Calculated properties

Crystal; System; Theory; Remark; Result
w-aluminum nitride; O–Ti complex (ON–TiAl), charge -1, spin 3/2, about C1 symmetry, nucleus: N with 4 Al at 1.85 to 1.91 Å, 3.51 Å from the atom with the most spin; DD-PBE0 on HSE06 geometries; -; "isotropic ¹⁴N hyperfine coupling a 14.3 MHz; axial ¹⁴N hyperfine coupling b (A∥ = a + 2b) 1.06 MHz; quadrupole coupling eQVzz/h of ¹⁴N -0.24 MHz; net spin on the atom (in its Voronoi cell) 0.084 electrons"
c-boron nitride; antisite B on the N sublattice (BN), charge 0, spin 1, about Cs symmetry, nucleus: N with 4 B at 1.56 to 1.57 Å, 2.53 Å from the atom with the most spin, mean of 2 alike; r2SCAN on HSE06 geometries; "the ground state is unsure; in a test radical the isotropic part was over 25% off the all-electron value"; "isotropic ¹⁴N hyperfine coupling a 5.75 MHz; axial ¹⁴N hyperfine coupling b (A∥ = a + 2b) 1.59 MHz"